First-principles data

According to r²SCAN+rVV10, the tetragonal (P42/nmc) phase of ZrO2 with cation-site Ta on 12.5% of cation sites and anion-site N on 6.25% of anion sites (0 GPa, Zr28Ta4O60N4 quasirandom supercell, single configuration) has a volume per cation site of 33.78 Å³.

At the r2SCAN level, cobalt substituting for indium in ZnInGaO4 (IGZO) (space group R3m) (ordered structure, neutral charge state) shows an on-site force constant of Co (softest direction) of 21.2 eV/Å², an on-site force constant of Co (intermediate direction) of 22.5 eV/Å² and an on-site force constant of Co (stiffest direction) of 22.6 eV/Å².

At the harmonic transition-state theory on optB88-vdW//rev-vdW-DF2 level, the surface reaction WF6(ads) + BH2(ads) → WF5(ads) + BH2F(ads) on W(110) (remark: the same calculation in rev-vdW-DF2 missed its lab check on barriers; an adsorbed state has a lower form, perhaps behind a barrier; the path may rise further; only an estimate, as no saddle converged; further bonds break past the saddle) shows a log10 of the forward rate constant in s⁻¹ (200 °C, per site at unit coverages) of 7.8, a log10 of the forward rate constant in s⁻¹ (300 °C, per site at unit coverages) of 8.5 and a log10 of the forward rate constant in s⁻¹ (400 °C, per site at unit coverages) of 9.0.

According to RPBE on r²SCAN+rVV10 geometries, lone chromium adatom on suspended monolayer 1H-MoS2 with one Mo and three of its coordinating S atoms missing, cut from the upper surface (remark: the same calculation in r2SCAN+rVV10 missed its lab check) has a binding energy (at its deepest site, against the free atom, positive if bound) of 4.22 eV, an energy relative to the free atom (at the transition state for passing through) of -4.12 eV, an energy relative to an adatom on the pristine sheet (at its deepest site) of -3.38 eV and an energy relative to an adatom on the pristine sheet (at the transition state for passing through) of -3.29 eV.

At the rev-vdW-DF2 level, O* + NH2* → OH* + NH* on Al-terminated Al3Ti(110) (remark: not checked against measurements) shows a reaction energy (each species adsorbed separately) of 0.56 eV.

At the r²SCAN + T-matrix and Boltzmann transport level, phosphorus substituting for oxygen in MgO (magnesium monoxide) (-1 charge state, excluding phonon scattering by free carriers) (remark: this method missed its lab check on dopants that give free carriers; the defect's scattering is probably a little low) shows a lattice thermal conductivity at 300 K (1e17 defects/cm³) of 53.7 W/(m K), a lattice thermal conductivity at 300 K (1e18 defects/cm³) of 53.5 W/(m K), a lattice thermal conductivity at 300 K (1e19 defects/cm³) of 50.9 W/(m K), a lattice thermal conductivity at 300 K (1e20 defects/cm³) of 38.3 W/(m K) and a lattice thermal conductivity at 300 K (1e21 defects/cm³) of 20.2 W/(m K).

According to r²SCAN on r²SCAN+rVV10 geometries, a C atom (bonded to 3 H and C; one of 3 alike) of gaseous (tert-butylimido)tris(dimethylamido)tantalum (Ta(NtBu)(NMe2)3) (in the isolated-molecule limit) has a Bader charge of C (ground state) of 0.00 e and a Bader charge of C (with the core hole, counting its charge) of -1.11 e.

According to HSE06 on r²SCAN+rVV10 geometries, baddeleyite-type TiO2 with 4 Hf for Ti in 8 formula units (one quasi-random cell, stress-free) (remark: not checked against measurements; functionals give different forms of the baddeleyite-type cell; these methods wrongly put other TiO2 phases below rutile; the baddeleyite-type cell's phonons weren't tested) has an energy relative to the rutile phase of -31.0 meV per formula unit.

According to PBEsol, the band of the symmetric C-H stretch of CH3 bonded to N (3 modes per cell) at the reacting site before the step O-H* + O-Hf(NEtMe)3* → (O)2Hf(NEtMe)2* + HNEtMe (earlier: Hf(NEtMe)4 binds at O-H and loses NEtMe as HNEtMe) on amorphous SiO2 with 4.1 OH per nm² (1.5 nm² cell) (remark: not checked against measurements; one small patch, and a learned potential made the glass; rough, from few k-points) has an infrared intensity (per cell, summed over both in-plane directions) of 210 km/mol.

At the LDA level, cubic zinc-blende GaN with 6.25% of the cations substituted by Zn and 2.08% by Mo (0 GPa, Ga44Zn3MoN48 quasirandom supercell, single configuration) (remark: the same calculation in HSE06 missed its lab check) shows a theoretical band gap (counting any defect levels) of 1.15 eV.

According to r2SCAN, a pair made of an oxygen vacancy and fluorine substituting for oxygen in rutile germanium(IV) oxide (space group P42/mnm) (ground-state structure at each charge state q) (remark: the supercell may bias an open shell's anisotropy; not checked against measurements) has a slope of the formation energy with tensile biaxial strain in the (001) plane (charge 0) of -266 meV/% and a slope of the formation energy with tensile strain under uniaxial stress along [100] (charge 0) of -70 meV/%.

According to r2SCAN, a freestanding [110]-oriented nanowire, 0.46 nm in diameter, of CoSi2 (cobalt disilicide) (space group Fm-3m) (5 atoms per unit cell, composition Co2Si3, T = 300 K, transport along the wire axis) (remark: not checked against measurements; magnetic here, unlike the bulk, perhaps spuriously; functionals differ widely on its moments; a lower magnetic state may have been missed) has a ballistic conductance of 3.09 G₀, a ballistic conductance per cross-sectional area of 1.44 ×10¹⁵ S/m², a ratio to the bulk's ballistic conductance per area of 1.80, a ratio to the bulk's conductivity (at the same constant relaxation time) of 1.56 and a share of the ballistic conductance in the majority spin channel of 40 %.

According to rev-vdW-DF2, atomic H on the Mo(110) surface (1.8 H atoms/nm², most stable site) has a height of H above the clean surface's top atoms of 1.12 Å, a distance from H to the nearest Mo of 1.94 Å and a Bader charge of H of -0.45 e.

According to HSE06 on r²SCAN+rVV10 geometries, orthorhombic HfO2 (Pca21, No. 29) with 6.25% of its cations replaced by Al, one (001) cation plane being filled before the adjacent one is started, and 1.56% of its O sites left vacant to balance the charge (stress-free Hf30Al2O63 supercell, uniform ferroelectric switching through the tetragonal phase) (remark: not checked against measurements; the tetragonal structure is distorted) has a switching barrier of 63.0 meV per formula unit.

At the LAK on r²SCAN geometries level, an In atom (bonded to 6 O; 3.84 Å from the defect) at an O vacancy holding one H (charge +1; as H on metal; the missing O was bonded to 3 In and 1 Ga; nearest metals Ga at 1.9 Å, In at 2.2 Å, In at 2.4 Å, In at 2.5 Å and Ga at 3.4 Å) in amorphous indium gallium zinc oxide with an atomic ratio of In:Ga:Zn = 2:1:2 (remark: such values missed their lab check, which had only other elements; a learned potential made the glass) shows a quadrupole coupling C_Q of ¹¹⁵In of 196 MHz.

According to PBE0-D3(BJ)//ωB97X-D3(BJ), the gas-phase dissociative ionization e⁻ + TeCl2 → TeCl⁺ + Cl + 2 e⁻ (remark: not checked against measurements) has a thermochemical threshold energy at 0 K of 11.39 eV.

According to LDA, rutile TiO2 with 1 Zn for Ti and 1 W for Ti in 8 formula units (lowest arrangement found, stress-free, space group Cm, the ideal rutile cell's axes a ≤ b, single domain at 0 K and fixed strain) (remark: the same calculation in r2SCAN+rVV10 missed its lab check; functionals give different space groups; the cell is polar, so this may be a frozen ferroelectric's response; undoped rutile TiO2 comes out much too soft) has a lowest principal static permittivity of 76.3, a middle principal static permittivity of 101 and a highest principal static permittivity of 160.

According to LDA, wurtzite Al0.75Sc0.25N with Ca on 4.17% of the cation sites and Hf on 4.17% of the cation sites (stress-free, one quasi-random Al32Sc12Hf2Ca2N48 cell) (remark: the same calculation in r2SCAN+rVV10 missed its lab check) has an electromechanical coupling kt² of 20.9 %.

At the r²SCAN+rVV10 level, O2 on hydroxylated α-Al2O3(0001) with 15.3 bridging OH per nm² (not dissociated, surface concentration 0.73E14 cm-2) shows a shortest nonbonded distance from adsorbate O to surface H of 2.63 Å and a largest change in O-O bond length on adsorption of -0.001 Å.

According to HSE06, Nb2B3 (space group Cmcm) (remark: not checked against measurements) has a product ρλ of resistivity and mean free path (constant mean free path, along a) of 10.8 ×10⁻¹⁶ Ω m², a product ρλ of resistivity and mean free path (constant mean free path, along b) of 14.9 ×10⁻¹⁶ Ω m², a product ρλ of resistivity and mean free path (constant mean free path, along c) of 8.74 ×10⁻¹⁶ Ω m² and a product ρλ of resistivity and mean free path (constant mean free path, averaged over directions) of 10.9 ×10⁻¹⁶ Ω m².

According to detailed balance with unit sticking on rev-vdW-DF2, CHICO adsorbed on Ru(0001) (remark: this method missed its lab check on binding energies; some starts fell apart, so it may be short-lived) has a log10 of the desorption rate constant in s⁻¹ (200 °C) of -16.3, a log10 of the desorption rate constant in s⁻¹ (300 °C) of -10.3 and a log10 of the desorption rate constant in s⁻¹ (400 °C) of -6.1.

According to ωB97M-V//ωB97X-D3(BJ), the gas-phase dissociative ionization e⁻ + MnCp(OH) → Mn(OH)⁺ + Cp + 2 e⁻ (remark: not checked against measurements) has a thermochemical threshold energy at 0 K of 10.70 eV.

According to r²SCAN+rVV10, the band of the antisymmetric deformation of CH3 bonded to C (mixed with the scissor of CH2 bonded to C and N; antisymmetric deformation of CH3 bonded to N; 7 modes per cell) at the reacting site after the step Si-H* + Hf(NEtMe)4 → Si-Hf(NEtMe)3* + HNEtMe on H–Si(100)(2×1) with one Si–H bond per dimer atom (1.2 nm² per periodic cell) (remark: the product may have lower forms) has a harmonic wavenumber of the band's lowest mode of 1454 cm-1 and a harmonic wavenumber of the band's highest mode of 1493 cm-1.

At the HSE06 level, polar orthorhombic (Pca21) ZrO2 with Mn on 6.25% of the cation sites and compensating vacancies on 3.12% of the O sites (stress-free, one quasi-random Zr30Mn2O62 cell) shows a mean static permittivity (at fixed strain) of 24.4, a static permittivity along the long axis a (at fixed strain) of 20.7, a static permittivity along b (at fixed strain) of 25.4 and a static permittivity along the polar axis c (at fixed strain) of 27.2.